DFT results

At the GGA-PBEsol level, Y2MnNi4As3 (P-4m2) shows a density of 7.575 g/cm³, a mean distance to the nearest neighbour of 2.456 Å, a lattice constant a of 3.930 Å, a lattice constant c of 9.824 Å and a mean distance from the As site to its first shell of neighbours of 2.352 Å.